| Compound | Symmetry | Case | Method | Cell volume per atom [Å^3/atom] |
|---|---|---|---|---|
| Li$_2$AsBiO$_6$ | #146 | - | DFT (PBEsol) | 11.0 |
| ScTaCO | #187 | - | DFT (PBEsol) | 11.3 |
| CdHg$_2$Zn$_2$Te$_5$ | #44 | +0.75% [100] uniaxial strain | DFT (PBEsol) | 31.8 |
| lithium auride (LiAu) | #10 | - | DFT (PBE) | 16.2 |